Be3Mg3S5Te in P3m1 by MACE-MPA-0 (machine-learned potential) -> bulk modulus K 64 GPa
KLaBaF6 in #143 by r2SCAN (remark: doubtful) -> bulk modulus K 63 GPa